{"formula": "rhombohedral ordered PbS0.2Se0.4Te0.4", "sg": "No. 166", "case": "R-3m-ordered, unlike-pair fraction 43%", "xc": "DFT (PBEsol)", "energy relative to the R-3m order with 29% unlike pairs [meV/atom]": 0.025}